First-principles data

With r2SCAN+rVV10, we obtain for the (010) surface plane of NbRbTeO6 [Imma, #74] an ionization potential (semilocal DFT) of 6.91 eV and a semi-local DFT electron affinity (EA) of 3.79 eV.